Simulation summary

Fe2 Ni2 Tl1 (space group R-3m) by HSE12s => density of states N(E) averaged over approximately E_F ± 0.2 eV 0.379 states/eV per atom, spin polarization near E_F -37.21 %, maximum site-projected spin moment 3.307 μB
Au1 Ca1 Cu1 La1 (space group Amm2), with the lattice vectors of CaLaPdCu by HSE12s => density of states N(E) averaged over approximately E_F ± 0.2 eV 0.641 states/eV per atom, Fermi velocity averaged over the Fermi surface 3.599 10⁵ m/s